Task: estimate the HISS result for Al<sub>4</sub>CuIr in C2/m.
Answer: volume per atom 14 Å³ per atom

Task: estimate the optPBE-vdW result for CoCu2In2 in P3m1.
Answer: volume per atom 17 Å³ per atom

Q: What does r2SCAN+rVV10 give for Heusler Co<sub>2</sub>FeSn in Fm-3m?
A: The formation energy is -0.1 eV atom⁻¹.

Task: estimate the PBEsol result for Ti6Al2C in P-62m (remark: without LO-TO splitting).
Answer: highest optical phonon frequency at Γ 574 cm^-1

Task: estimate the PBEsol result for CoGeTi in P-62m.
Answer: magnetic moment 0.0 μ_B/atom

Task: estimate the LDA result for Cd3InAlS6 in R3m.
Answer: volume per atom 22 Å³ per atom

Task: estimate the HSE06 result for AgAl<sub>3</sub>As<sub>2</sub>Se<sub>2</sub> in P-4m2.
Answer: theoretical E<sub>g</sub>^dir 2.059 eV and orientationally averaged effective hole mass (harmonic average) 0.389 m_0

Q: What does TM give for HgMgO<sub>2</sub> in R-3m?
A: The volume per atom is 13 Å³ per atom.

Q: What does LDA give for MgCd3Se4 in P-43m?
A: The theoretical energy band gap is 0.9 eV.

Q: What does RPA@r2SCAN give for cubic O<sub>2</sub>Zr?
A: The energy relative to the Pnma phase is -30.04 meV atom⁻¹.

Task: estimate the HSE12s result for BiF<sub>4</sub>Li in I4<sub>1</sub>/amd.
Answer: lowest zone-center optical phonon frequency (negative if imaginary) -170.9 cm^-1

Task: estimate the PBEsol result for MgRh<sub>4</sub>TiZn<sub>2</sub> in P4/mmm (remark: without LO-TO splitting).
Answer: highest optical phonon frequency at Γ 328 cm^-1

Q: What does PET-OMAD-S (machine-learned potential) give for Hg4ZnS3Se2 in R3m?
A: The volume per atom is 25 Å³ per atom.

Task: estimate the r2SCAN result for CaCd<sub>2</sub>GeSi in I4mm (at the lattice parameters of CaAg<sub>2</sub>GeSi).
Answer: N(E) within ~0.2 eV of E<sub>F</sub> 0.356 states/eV per atom, direction-averaged Drude plasma frequency 4.396 eV, free-carrier plasma energy in the ab plane 4.275 eV, bare c-axis plasma frequency ω<sub>p</sub>,c 4.629 eV, direction-averaged ρλ 18.10 10⁻¹⁶ Ω m² and bulk resistivity × MFP, basal plane 20.89 10⁻¹⁶ Ω m²

Measurements on LiI (Fm-3m) find a refractive index of 1.96 (at 470 nm, Eu-activated).
Q: What does HSE06+BSE give for LiI in P-3m1?
A: The index of refraction n at a wavelength of 589 nm accounting for electron-hole attraction is 2.041.

Task: estimate the PET-OMat-S (machine-learned potential) result for AlTa<sub>7</sub> in Cmmm.
Answer: lowest zone-center optical phonon frequency (negative if imaginary) 74.43 cm^-1